compound & space group & functional & ΔE$_{mix}$ vs. P63mc SiGe and P63mc SnGe [meV/atom] \\
\hline
Sn5SiGe6 & P31m & r2SCAN & 10.96 \\